Simulation summary

Within HSE06, Ca5Sn2As6 [Pbam, no. 55] is found to have a calculated Eg (direct) of 0.90 eV and a calculated E_gap with SO coupling of 0.79 eV.

Within HSE06, ZnBe2Te3 [Cc, no. 9] is found to have a calculated Eg (direct) of 3.12 eV.